formula  symmetry  case  functional  remark  result
cubic Ag2YLa  Fm-3m  -  LDA  -  density of electronic states g(E) within roughly 0.2 eV on either side of the Fermi level 0.927 states/eV per atom; Fermi velocity averaged over the Fermi surface 3.221 10⁵ m/s
rhombohedral InK3F4  R3m  -  PBEsol  -  B0 28 GPa
trigonal Al2GaSc3N6  P3m1  C-for-N substitution (C_N) (site 6 of 6), 1 out of 18  PBEsol  -  substitution energy E_sub 4.02 eV
(110)-oriented tetragonal Cd2OS surface  I-42d  film 7.7 angstroms in thickness  vdW-DF3-opt1  doubtful: it includes the strain energy of another functional's geometry  surface energy 0.67 J/m²
monoclinic Al2Ga3As5  C2/m  -  PET-MAD-S 1.6 (machine-learned potential)  -  formation enthalpy -0.12 eV/atom
Zr6GaBi  Pm-3  Hg substituting for Ga, 1 in 4  GAM  doubtful: it includes the strain energy of another functional's geometry  substitution energy E_sub 1.39 eV
Rh6Zn5B  Immm  (001) surface, 12.2 Å film  HSE06  doubtful: it includes the strain energy of another functional's geometry  surface energy 1.66 J/m²
(100)-oriented tetragonal Sc2GeTe4 surface  I-4m2  film 5.8 angstroms in thickness  PBEsol  -  E_vac − E_CBM 4.28 eV
trigonal SnInSb  P3m1  Ga-for-Sn substitution (Ga_Sn), 25% Ga-doped  r²SCAN  -  a-axis length 4.275 Å; c lattice constant 5.426 Å; average distance from the impurity site to the 6 nearest atoms 2.932 Å; change in cell volume per atom -3.170 %
(0001)-oriented ilmenite-type SnZnO3 surface  -  film 14.0 angstroms in thickness  r²SCAN  -  E_vac − E_CBM 4.53 eV
CaCu2Si  R-3m  (10-10) surface, 3.5 Å film  r²SCAN  -  density of electronic states g(E) within roughly 0.2 eV on either side of the Fermi level 0.317 states/eV per atom
(110)-oriented cubic PdRuYLa surface  F-43m  film 4.9 angstroms in thickness  HSE06  doubtful: it includes the strain energy of another functional's geometry  surface energy 0.88 J/m²